Computed values

Formula; Case; Theory; Remark; Result
methyl-functionalized amorphous SiO2 (model of SiOCH) with 2.8 Si-CH3/nm² and 1.4 OH/nm²; "reaction O-[C3H9Si]* + SiH2I2 → O-SiH2I* + [C3H9Si]I at a full inhibitor layer of (dimethylamino)trimethylsilane (bound by SiMe3(NMe2) + H* → SiC3H9* + C2H7N; 0.7 per nm²), in-plane cell area 1.45 nm², pressure of the gas 10 Pa"; transition-state theory on optB88-vdW//r²SCAN+rVV10; "not checked against measurements; one patch of a glass that a learned potential made; the slab may have a lower form; with estimated vibrations"; log10 k_fwd (k_fwd in s⁻¹, adsorbed reactant) at 400 °C -5.1
non-crystalline Si3N4 with 4.3 surface NH2 and 4.3 surface NH per square nanometer; "reaction [C4H10N]H* + Hf(NMe2)4 → [C4H10N]Hf(NMe2)3* + HNMe2 (Hf(NMe2)4 = tetrakis(dimethylamido)hafnium) at a full inhibitor layer of butylamine (bound by BuNH2 → C4H11N*; 1.7 per nm²), less one molecule per cell,, in-plane cell area 1.16 nm², pressure of the gas 10 Pa"; transition-state theory on HSE06-D3(BJ)//r²SCAN+rVV10; "not checked against measurements; its edge-sharing tetrahedra may be unusually reactive; one patch of a glass that a learned potential made; the slab has a lower form; with estimated vibrations"; log10 k_fwd (k_fwd in s⁻¹, adsorbed reactant) at 250 °C 4.8
amorphous HfO2 with 6.7 OH/nm²; "reaction [C5H9O2]* + Hf(NMe2)4 → NMe2* + [C5H9O2]Hf(NMe2)3* (Hf(NMe2)4 = tetrakis(dimethylamido)hafnium) at a full inhibitor layer of pivalic acid (bound by tBuCOOH + OH* → C5H9O2* + H2O; 3.3 per nm²), less one molecule per cell,, in-plane cell area 1.19 nm², pressure of the gas 10 Pa"; transition-state theory on rev-vdW-DF2//r²SCAN+rVV10; "not checked against measurements; from a constrained structure, not a true saddle; one patch of a glass that a learned potential made; with estimated vibrations"; log10 k_fwd (k_fwd in s⁻¹, adsorbed reactant) at 250 °C -0.7
amorphous Al2O3 with 7.2 OH/nm²; reaction AsH3 → AsH2* + H*, in-plane cell area 1.11 nm², pressure of the gas 10 Pa; transition-state theory on HSE06-D3(BJ)//r²SCAN+rVV10; "r2SCAN+rVV10 missed its lab check on sticking probabilities; one patch of a glass that a learned potential made; the slab has a lower form; with estimated vibrations"; log10 k_fwd (k_fwd in s⁻¹, adsorbed reactant) at 250 °C -6.7